Simulation summary

r2SCAN run on orthorhombic SrCaAl4Pt2Pb2 [Amm2] finished: density = 7.720 g/cm³, mean distance to the nearest neighbour = 2.715 Å, lattice constant a = 6.129 Å, lattice constant b = 6.147 Å, lattice constant c = 11.88 Å, mean distance from Sr to its 16 nearest neighbours = 3.532 Å